First-principles data

Ca3LaH8 (Pm-3m), (221) surface | r²SCAN | surface energy: 0.6 J/m²
Pb8Ti8O23(001) (Pm, No. 6) | r2SCAN+U (remark: may be polar) | surface energy: 0.9 J/m²
Sr2Cu2O5 (Pna21), (010) surface | r2SCAN+U+rVV10 | surface energy: 0.9 J/m²
C2H6TeI2(100) (C2/c, No. 15) | r²SCAN (remark: perhaps lowered by a distortion) | surface energy: 0.0 J/m²
La2Os(001) (Pnma, No. 62) | r²SCAN | surface energy: 0.7 J/m²
La3Au3Bi4(310) (I-43d, No. 220) | r²SCAN | surface energy: 0.8 J/m²
cotunnite-type BaBrCl(101) | r2SCAN+rVV10 | surface energy: 0.4 J/m²
SiSe(210) (Pnma, No. 62) | r²SCAN | surface energy: 0.0 J/m²